DFT results

hydroxyl-terminated α-Al2O3(0001) at a bridging OH coverage of 15.3 nm⁻², F atom (in F5W; bonded to W) of the adsorbed product of the step O-H* + WF6 → O-WF5* + HF, coverage 0.73 per nm² / PBEsol ΔSCF on r²SCAN+rVV10 geometries (remark: not checked against measurements; the product may have lower forms; less sure, as electrons probably drifted into a level that the hole pulls down) / F 1s core-level shift (CLS) from the line of F bound to W in gas-phase WF6: -4.43 eV
pristine p(2×2)-reconstructed Si(100) with buckled dimers, F atom (bonded to Si of the surface; one of 3 alike) of reacted ClF3 (split into Cl (on Si) and 3 × F (on Si)), coverage 0.85 per nm² / PBEsol ΔSCF on r²SCAN+rVV10 geometries (remark: not checked against measurements; other products may be lower) / F 1s core-electron binding energy (CEBE) shift referenced to the mean CEBE of the inequivalent F atoms attached to Cl in an isolated ClF3 molecule: -2.74 eV
hydroxylated monoclinic HfO2(-111), with 2.3 terminal OH and 2.3 bridging OH per nm², F atom (bonded to Mo, and to Hf of the surface; one of 3 alike) of intact adsorbed MoF6, coverage 0.76 per nm² / PBEsol ΔSCF on r²SCAN+rVV10 geometries (remark: not checked against measurements; partly dissociated, with a bond stretched by over 18%) / F 1s core-level shift (CLS) from the line of F bound to Mo in gas-phase MoF6: -3.11 eV
bare Mo(110), F atom (bonded to W) of intact adsorbed WF6, coverage 0.89 per nm² / PBEsol ΔSCF on r²SCAN+rVV10 geometries (remark: not checked against measurements; partly dissociated, with a bond stretched by over 18%; at best metastable, as a reacted form is lower) / F 1s core-electron binding energy shift (ΔCEBE) relative to F bound to W in an isolated WF6 molecule once the adsorbate-free substrate's work function is added: -5.02 eV